Simulation summary

| Crystal | Symmetry | Method | Result |
|---|---|---|---|
| hexagonal Al3Ca5Ga2Sn | P-6m2, hexagonal | DFT (r2SCAN) | Ca-3d N(EF) per eV per Ca atom 0.29; Ga-4s N(EF) per eV per Ga atom 0.031; Ga-4p N(EF) per eV per Ga atom 0.48; Al-3p N(EF) per eV per Al atom 0.26; Sn-5s N(EF) per eV per Sn atom 0.014; Sn-5p N(EF) per eV per Sn atom 0.46 |
| tetragonal RhTi2Zn | P4/mmm, tetragonal | DFT (r2SCAN) | Ti-3d N(EF) per eV per Ti atom 1.00; Rh-4d N(EF) per eV per Rh atom 0.65; Zn-3d N(EF) per eV per Zn atom 0.008 |
| monoclinic Au4Ba3Ca2 | C2/m, monoclinic | DFT (r2SCAN) | Ba-5d N(EF) per eV per Ba atom 1.12; Ca-3d N(EF) per eV per Ca atom 0.53; Au-5d N(EF) per eV per Au atom 0.045 |
| tetragonal CuInNb | I4mm, tetragonal | DFT (r2SCAN) | Nb-4d N(EF) per eV per Nb atom 0.79; Cu-3d N(EF) per eV per Cu atom 0.073; In-5s N(EF) per eV per In atom 0.013; In-5p N(EF) per eV per In atom 0.12 |
| orthorhombic Dy3Ga9Pt2 | Immm, orthorhombic | DFT (r2SCAN) | Dy-5d N(EF) per eV per Dy atom 0.51; Pt-5d N(EF) per eV per Pt atom 0.17; Ga-4s N(EF) per eV per Ga atom 0.034; Ga-4p N(EF) per eV per Ga atom 0.16 |
| Y3ScZn4 | R-3m | DFT (r2SCAN) | Y-4d N(EF) per eV per Y atom 1.33; Sc-3d N(EF) per eV per Sc atom 1.53; Zn-3d N(EF) per eV per Zn atom 0.022 |
| orthorhombic InIrZn | Pmmm, orthorhombic | DFT (r2SCAN) | Ir-5d N(EF) per eV per Ir atom 0.37; Zn-3d N(EF) per eV per Zn atom 0.012; In-5s N(EF) per eV per In atom 0.023; In-5p N(EF) per eV per In atom 0.22 |
| hexagonal Fe3Si2Y | P6/mmm, hexagonal | DFT (r2SCAN) | Y-4d N(EF) per eV per Y atom 0.22; Fe-3d N(EF) per eV per Fe atom 0.24; Si-3p N(EF) per eV per Si atom 0.085 |
| orthorhombic CoCs2FeS4 | Fddd, orthorhombic | r2SCAN+rVV10 | Co-3d N(EF) per eV per Co atom 1.59; Fe-3d N(EF) per eV per Fe atom 0.074; S-3p N(EF) per eV per S atom 0.22 |
| orthorhombic MgPd4Pt | Cmmm, orthorhombic | DFT (r2SCAN) | Pd-4d N(EF) per eV per Pd atom 1.12; Pt-5d N(EF) per eV per Pt atom 1.30 |
| rhombohedral Au4CaMg2Sr | R-3m, rhombohedral | DFT (r2SCAN) | Sr-4d N(EF) per eV per Sr atom 0.58; Ca-3d N(EF) per eV per Ca atom 0.39; Au-5d N(EF) per eV per Au atom 0.040 |
| tetragonal Co2Pt | I4/mmm, tetragonal | DFT (r2SCAN) | Co-3d N(EF) per eV per Co atom 0.81; Pt-5d N(EF) per eV per Pt atom 0.38 |